Simulation summary

orthorhombic RbTl2F7 (Cmmm) by PET-MAD-S 1.6 (machine-learned potential) → bulk elastic modulus 59 GPa
monoclinic Co2NiPt3Si6 (Pm) by PET-OMat-S (machine-learned potential) → bulk elastic modulus 186 GPa
orthorhombic Sc6ZnCd4Si (Amm2) by MACE-MPA-0 (machine-learned potential) → bulk elastic modulus 64 GPa
trigonal CsCaSbBr6 (P312) by DFT (PBEsol) → bulk elastic modulus 11 GPa
rhombohedral ordered Ge1.5Si1.5C4 (R3m) by GFN1-xTB (tight binding) → bulk elastic modulus 213 GPa
hexagonal Na3Ba3SbBi2 (P-62m) by DFT (PBEsol) → bulk elastic modulus 27 GPa
tetragonal SnGeSi4 (I-4m2) by DFT (PBEsol) → bulk elastic modulus 77 GPa
hexagonal Sc2GeN (P63/mmc) by DFT (PBEsol) → bulk elastic modulus 131 GPa
cubic CuPb2 (Fm-3m) by DFT (PBEsol) → bulk elastic modulus 59 GPa
triclinic MgZrZnSn (P-1) by PET-MAD-S 1.6 (machine-learned potential) → bulk elastic modulus 78 GPa
triclinic ordered MgPbTe0.5S0.5Se (P-1) by SevenNet-l3i5 (machine-learned potential) → bulk elastic modulus 45 GPa
orthorhombic ordered Ga0.5Al0.5P0.25As0.75 (Pmm2) by GFN1-xTB (tight binding) → bulk elastic modulus 64 GPa